At the RPBE//PBE0-D3(BJ) level, the gas-phase reaction cyclo[C(CH2CH3)CH2CH2CHCHCH] → cyclo[C(CHCH3)CH2CHCHCHCH] + H2 (remark: not checked against measurements) shows an enthalpy of reaction at 298 K of 75.3 kJ mol⁻¹. At the CCSD(T)//ωB97X-D3(BJ) level, the metathesis reaction IrCl3 + AlH3 → IrHCl2 + AlH2Cl in the gas phase (remark: not checked against measurements; a large T1 diagnostic; strong spin-orbit coupling is left out) shows a ΔH_rxn at 298 K of -187.1 kJ mol⁻¹.